First-principles data

crystal, case, theory, ionization potential [eV]
Ge₃N₄ (germanium(IV) nitride), "film with its surfaces parallel to the (0001) planes, slab thickness of about 8 Å", PBEsol, 6.00